Calculated properties

electron-induced loss of a singly charged fluorine cation from gas-phase NbF$_3$ leaving neutral NbF$_2$ and 2 free electrons by PBE0-D3(BJ)//ωB97X-D3(BJ) (remark: not checked against measurements; a ground state's spin is unsure) → thermochemical threshold at 0 K 23.01 eV
amorphous phase of In-Ga-Zn-O with 1:3:6 cation stoichiometry, Zn atom (bonded to 4 O; 3.95 Å from the defect) at interstitial H (charge -1; as a hydroxyl; nearest metals Ga at 2.4 Å, Zn at 2.6 Å, In at 2.7 Å, In at 2.7 Å and Zn at 3.0 Å) by HSE06 on r2SCAN geometries (remark: such values missed their lab check; a learned potential made the glass; metals trap two of the electrons, and in HSE06 such forms are almost never as stable as charge +1) → QCC C_Q for Zn-67 15.4 MHz